vacant N site near the boundary between SiO₂ and GaN(11̄00), 3.4 Å into the GaN from interface 2, site bonded to 4 Ga / DFT-HSE06 (remark: one site in one model; this method missed its lab check) / vertical level above valence band of GaN (charge 0 to -1) 3.85 eV / relaxation energy after the vertical transition (charge 0 to -1) 0.78 eV / vertical level above valence band of GaN (charge -1 to 0) 2.26 eV / relaxation energy after the vertical transition (charge -1 to 0) 0.81 eV / mass-weighted displacement ΔQ between the charge states (0/-1) 3.4 amu^½ Å
a Ga vacancy near the interface of Al2O3 on GaN(0001), 6.1 Å into the GaN from interface 1, the Ga face, (0001), of GaN against Al2O3, at a site bonded to 4 N / DFT-HSE06 (remark: one site in one model; a metastable level; the defect moves or rebonds away from this site; this method missed its lab check; includes rebonding) / vertical level above valence band of GaN (charge +3 to +2) 2.13 eV / relaxation energy after the vertical transition (charge +3 to +2) 1.20 eV / vertical level above valence band of GaN (charge +2 to +3) -0.34 eV / relaxation energy after the vertical transition (charge +2 to +3) 1.26 eV / mass-weighted displacement ΔQ between the charge states (+3/+2) 14.2 amu^½ Å
vacant N site near the interface of Si₃N₄ on both polar faces of GaN, 1.2 Å into amorphous Si₃N₄ from interface 1 (Ga face, (0001), of GaN), site bonded to 1 Ga + 2 Si / DFT-HSE06 (remark: one site in one model; a metastable level; this method missed its lab check) / vertical level above valence band of GaN (charge +3 to +2) 2.87 eV / relaxation energy after the vertical transition (charge +3 to +2) 1.71 eV / mass-weighted displacement ΔQ between the charge states (+3/+2) 4.2 amu^½ Å
an N vacancy near the interface of pseudomorphic Al0.25Ga0.75N on GaN(0001), 4.2 Å into the GaN from interface 1, the Ga face, (0001), of GaN against Al0.25Ga0.75N, at a site bonded to 4 Ga / DFT-HSE06 (remark: one site in one model; this method missed its lab check) / vertical level above valence band of GaN (charge +1 to 0) 3.72 eV / relaxation energy after the vertical transition (charge +1 to 0) 0.61 eV / vertical level above valence band of GaN (charge 0 to +1) 2.29 eV / relaxation energy after the vertical transition (charge 0 to +1) 0.81 eV / mass-weighted displacement ΔQ between the charge states (+1/0) 3.3 amu^½ Å